DFT results

With LDA, we obtain for a phosphorus atom occupying a tellurium lattice site ($\mathrm{P_{Te}}$) in Zr$_{7}$Te [Fm$\bar{3}$m] (1/4 substitution) a N(E) within ~0.4 eV of E$_{F}$ of 1.210 states/eV per atom.
Calculations on vanadium at a substitutional site in Pd (palladium) (1/27 substitution) with PBEsol yield a N(E) within ~0.4 eV of E$_{F}$ of 1.475 states/eV per atom.
With PBEsol, we obtain for a neutral missing indium atom ($\mathrm{v_{In}}$) (11-fold site) in In$_{5}$AgLa [P4/mmm] (periodic cell with 28 atoms) a N(E) within ~0.4 eV of E$_{F}$ of 0.461 states/eV per atom.
Calculations on a silver atom occupying a platinum lattice site ($\mathrm{Ag_{Pt}}$) in Pt$_{4}$Co [C2/m] (1/24 substitution) with PBEsol yield a N(E) within ~0.4 eV of E$_{F}$ of 1.280 states/eV per atom, a spin polarization near the Fermi level of -27.94 %, a net spin magnetization integrated over the cell of 17.25 Bohr magnetons and a maximum local spin moment of 2.008 Bohr magnetons.
With r2SCAN+SOC, we obtain for Ti2Co3Ni4Al5 [P4mm] a N(E) within ~0.4 eV of E$_{F}$ of 0.648 states/eV per atom.
Calculations on Mo$_{7}$Ta [P4/mmm] with BEEF-vdW yield a N(E) within ~0.4 eV of E$_{F}$ of 0.551 states/eV per atom.
Calculations on a bromine atom occupying a tellurium lattice site ($\mathrm{Br_{Te}}$) in TaSiTe [P4/nmm] (1/8 substitution) with rVV10 yield a N(E) within ~0.4 eV of E$_{F}$ of 0.483 states/eV per atom.
With HSE06, we obtain for Ga$_{3}$ZnPd$_{2}$Ir$_{4}$Fe$_{2}$Ti$_{4}$ [Fmm2] a N(E) within ~0.4 eV of E$_{F}$ of 0.329 states/eV per atom, a spin polarization near the Fermi level of 13.74 % and a maximum local spin moment of 2.717 Bohr magnetons.
With HSE06, we obtain for a tantalum atom occupying a calcium lattice site ($\mathrm{Ta_{Ca}}$) in Pd$_{2}$CaP$_{2}$ [P2/m] (1/6 substitution) a N(E) within ~0.4 eV of E$_{F}$ of 0.295 states/eV per atom.
With OFR2, we obtain for a gold atom occupying an iridium lattice site ($\mathrm{Au_{Ir}}$) in Ir$_{3}$Mo [P6$_{3}$/mmc] (1/18 substitution) a N(E) within ~0.4 eV of E$_{F}$ of 0.701 states/eV per atom.
Calculations on a niobium atom occupying a titanium lattice site ($\mathrm{Nb_{Ti}}$) (7-fold site) in Ti$_{5}$Se$_{4}$ [I4/m] (1/15 substitution) with PBEsol yield a N(E) within ~0.4 eV of E$_{F}$ of 0.691 states/eV per atom.
Calculations on Mn substituting for Si in Ru2Si [Pnma] (1 in 8) with r²SCAN yield a N(E) within ~0.4 eV of E$_{F}$ of 0.717 states/eV per atom.